Simulation summary

Ti on Nb's site in amorphous Ni60Nb40, mean over sites
functional: RPBE on r2SCAN geometries
remark: not checked against measurements; a learned potential made the glass; only 2 sites gave a value; sites were chosen for an easy hop of the host's atom
dopant–vacancy pair binding energy, adjacent Nb vacancy, positive if attractive: 0.01 eV
ΔE‡ for the hop into a neighboring Nb vacancy: 0.58 eV